According to HSE, amorphous Si72Ta17Y11 oxynitride with 30% N (remark: a learned potential made the glass) has a theoretical energy gap including band tails of 3.52 eV.